First-principles data

We ran DD-r2SCAN on C at an interstitial site in silicon (net magnetization 1 μB (q = +1), 0 μB (q = 0)) and found that its offset ΔQ of the potential energy curve minima for charge states +1 and 0 is 0.86 amu^½ Å and its largest atom displacement on changing charge state, +1/0 is 0.08 Å.
When the elementary step SiH$_2$N(CH$_3$)$_2$* → N(CH$_3$)$_2$* + SiH$_2$* over (Ni,Si)-terminated NiSi(010) indexed with b < a < c is calculated with harmonic transition-state theory on optB88-vdW//rev-vdW-DF2 (remark: the same calculation in rev-vdW-DF2 missed its lab check on barriers), the lg(k$_{fwd}$/s⁻¹) at 200 °C is 11.3, the lg(k$_{fwd}$/s⁻¹) at 300 °C is 11.6, the lg(k$_{fwd}$/s⁻¹) at 400 °C is 11.9 and the log10 of the reverse rate coefficient in s⁻¹ per surface site at 300 °C, for unit coverages of the reacting species is 9.8.
When a substitutional P impurity at the Si site neighboring a substitutional La impurity at the Hf site in hafnium silicate (I4$_1$/amd) (charge state -2) is calculated with DFT-r2SCAN, the Bader partial charge q on one hafnium atom lying 4.3 Å from the defect center is 2.68 e, the Bader partial charge q on one oxygen atom lying 4.5 Å from the defect center is -1.49 e and the average Bader charge of 2 O atoms 4.6 Å from the defect center is -1.48 e.
When the reaction Ge-S + NH3 → Ge-NH2 + H-S of one molecule with one Ge-S bond in GeS$_2$ glass (a single typical 2.22 Å bond between the attacked Ge (bound to 4 S) and the leaving S (bound to 2 Ge, bond angle 100°)) is calculated with PBE0-D3(BJ) on r2SCAN+rVV10 geometries (remark: the same calculation in r2SCAN+rVV10 missed its lab check on reaction energies; a learned potential made the glass; other bonds change too), the reaction energy relative to the gas-phase molecule and the pristine glass (negative = exothermic) is 0.79 eV.
When the band of the antisymmetric N-H stretch of NH2 bonded to Hf (the lower in wavenumber of 2 such; one mode per cell) at the reacting site after the step N-H* + N-Hf(NH2)3* → (N)2Hf(NH2)2* + NH3 (earlier: HfCl4 binds at N-H and loses Cl as HCl, then NH3 replaces the grafted group's Cl with NH2, releasing HCl (three times)) on β-Si3N4(0001) with 6.0 NH2 and 6.0 NH per nm² (1.5 nm² cell) is calculated with rev-vdW-DF2 (remark: such values missed their lab check in r2SCAN+rVV10; the product may have lower forms), the harmonic frequency is 3434 1/cm.
When the band of the O-H stretch of hydrogen-bonded OH bonded to Si (the higher in wavenumber of 2 such; one mode per cell) at the reacting site before the step O-Mo(NMe2)3* → O-MoH(NMe2)2* + MeN=CH2 (earlier: Mo(NMe2)4 binds at O-H and loses NMe2 as HNMe2) on low-cristobalite SiO$_2$(101) (single-silanol coverage: 4.9 nm⁻²) (simulation cell of 1.6 nm²) is calculated with rev-vdW-DF2 (remark: such values missed their lab check in r2SCAN+rVV10), the harmonic frequency is 3358 1/cm.
We ran r2SCAN with half a core hole on an O atom (neighbours Ga at 1.88 Å (which has 5 O), Ga at 1.91 Å (5 O), Ga at 1.95 Å (5 O)) in amorphous InGaO_x (In/Ga = 1/5) (pristine, quenched model 2, 1 eV broadening, energies calibrated against the measured ZnO peak) (remark: not checked against measurements; a learned potential made the glass) and found that its O K-edge absorption intensity at the top of peak 1 of 4 (as a cross section) is 1.60 Mb, its O K-edge XAS intensity at the top of peak 2 of 4 (as a cross section) is 0.77 Mb, its O K-edge XANES intensity at the top of peak 3 of 4 (as a cross section) is 0.97 Mb and its O K-edge XAS intensity at the top of peak 4 of 4 (as a cross section) is 0.62 Mb.
When a surface Al atom (bonded to 3 O, and to Cl of the adsorbate; 0.4 Å above the adsorbate-free surface's top heavy atom) beside the adsorbed product of the step BCl3 → BCl2* + Cl* on bare (0001) surface of α-Al$_2$O$_3$ (at a coverage of 0.73/nm²) is calculated with PBEsol ΔSCF on r2SCAN+rVV10 geometries (remark: its lab check passed, but had no case like this; the product may have lower forms), the ΔE$_B$(Al 2p3/2) relative to the substrate line is 1.33 eV.
When the etch step SOCl2(g) → Cl (on 1 Ga) + SOCl (on 1 Ga and 1 N) (SOCl2 breaking its S-Cl bond) on bare GaN(10-10) (0.99 nm² cell) is calculated with r2SCAN+rVV10 (remark: not checked against measurements; a lower product lies off this path), the ΔE (separated reactants → product) is -3.89 eV.
When CH$_2$CH$_2$I on I/Ir(111) at an I precoverage of 4.8 atoms/nm² (A = 1.03 nm²) is calculated with r2SCAN+rVV10//rev-vdW-DF2 (remark: the same calculation in rev-vdW-DF2 missed its lab check on clean surfaces), the reaction energy to form it from the gases CH$_4$, HI and H$_2$ is 1.17 eV and the weakening of adsorption relative to the clean surface (positive if weaker) is 0.84 eV.
When the band of the C-H stretch of CH3 bonded to Si (the higher in wavenumber of 2 such; one mode per cell) at the reacting site after the step SiMe3* → SiMe2* + Me* (earlier: SiMe3(NMe2) dissociates at its bond to NMe2) on bare Ru(0001) (1.0 nm² cell) is calculated with DFT-PBEsol (remark: the product may have lower forms), the average bond length for the stretching mode is 1.104 Å.
When the surface reaction SiCl$_4$* → SiCl$_3$* + Cl* on silicon-terminated TaSi$_2$(10$\bar{1}$2) precovered with 6.5 CH$_3$O/nm² (A = 1.53 nm²) is calculated with harmonic transition-state theory on optB88-vdW//rev-vdW-DF2 (remark: the same calculation in rev-vdW-DF2 missed its lab check on clean surfaces' barriers; the barrier may be too high, as the path starts above the reactants' lowest state; the surface itself rearranges; the layer rearranges into a higher form than its reference, and a lower one may exist; the barrier may be too low, as DFT didn't follow the whole path; may be too fast, as any rise to the separated fragments isn't counted), the lg(k$_{fwd}$/s⁻¹) at 200 °C is 0.3, the lg(k$_{fwd}$/s⁻¹) at 300 °C is 2.6, the lg(k$_{fwd}$/s⁻¹) at 400 °C is 4.2 and the decadic logarithm of the reactive sticking coefficient at 300 °C in the absence of blocking by the layer is -9.7.
When the aqueous conversion of [ReO2(C6H6O7)(OH)(H2O)] (distorted octahedral, singlet, ligand bound by 1 alcohol O and 1 carboxyl O, protonated at carboxyl O ×2) to [ReO2(C6H6O7)(OH)] (octahedral, singlet, ligand bound by 1 alcohol O and 2 carboxyl O, protonated at carboxyl O ×2) (balanced by liquid water; ligand, in any protonation state: citrate) is calculated with ωB97M-V/SMD//B3LYP-D4 with no outer waters (remark: not checked against measurements), the standard Gibbs energy difference (products − reactants) at 25 °C is -13.3 kJ mol⁻¹.
When intergranular diffusion of hydrogen along the Σ3(111)[1$\bar{1}$0] symmetrical tilt boundary of bcc tungsten is calculated with RPBE (remark: the same calculation in r2SCAN missed its lab check), the energy of H in the substitutional position above its ground-state configuration there is 1.52 eV and the relative stability of the H interstitial (energy above the lowest-energy H state there) is 0.00 eV.
When the [Ni(C$_2$H$_8$N$_2$)$_3$]²⁺ complex in water (octahedral, triplet, ligand bound by 6 amine N; ligand, in any protonation state: ethylenediamine) is calculated with ωB97M-V/SMD//B3LYP-D4 with no outer waters, the E(HOMO) is -8.720 eV, the LUMO energy (may be a diffuse state) is 1.020 eV, the solvation energy ΔE$_{solv}$ in implicit solvent is -736.5 kJ mol⁻¹ and the dipole moment relative to the centre of mass is 0.02 D.
When the reaction In(CH3)2* → InCH3* + CH3* (decomposition of an adsorbed fragment; the group's CH3 moves to a surface Si atom that is three or more bonds from its site, and its In atom bonds to a surface Si atom that is two bonds from its site) at the two atoms of one dimer (Si-In(CH3)2 and Si-CH3) on otherwise clean Si0.5Ge0.5(001)-2×1, strained to the lattice of Si (−2.0%) (2.36 nm² cell) is calculated with RPBE//r2SCAN+rVV10 (remark: not checked against measurements; a state with two lone dangling bonds may have a lower, spin-polarized form; one random arrangement of the alloy; the initial surface has a lower form), the reaction energy (ΔE$_{rxn}$) is -1.19 eV.